Computed values

1. ScI3 in R-3, +1.5% biaxial strain in the (0001) plane: PET-OMat-S+D3(BJ) (machine-learned potential) lowest optical phonon frequency at Γ (imaginary shown as negative) 41.34 cm-1
2. 8H-zinc sulphide, P = 6 GPa: PBEsol lowest optical phonon frequency at Γ (imaginary shown as negative) 31.64 cm-1, average κL at 300 K 28.06 W m-1 K-1, κL (⊥ c, 300 K) 29.62 W m-1 K-1, lattice thermal conductivity κL along c at 300 K 24.95 W m-1 K-1, isotropic average of the lattice thermal conductivity tensor at 300 K in the absence of isotopic disorder 31.96 W m-1 K-1; vs expt.: ZnS (phase not stated) at ambient pressure: thermal conductivity 0.27 W/(cm K) (300 K, pulse method); ZnS (wurtzite, P63mc) at ambient pressure: thermal conductivity 27 W/(m K) (in the basal plane); ZnS (zincblende, F-43m) at ambient pressure: thermal conductivity 0.26 W/(cm K), or 26 W/(m K) (300 K)